DFT results

| Formula | Space group | Functional | Remark | Electron effective mass m* [m0] |
|---|---|---|---|---|
| BSeF | P3m1 | r²SCAN+D3(BJ) | doubtful | 0.39 |
| Li2Sn2BrCl5 | P1 | r2SCAN | doubtful | 0.96 |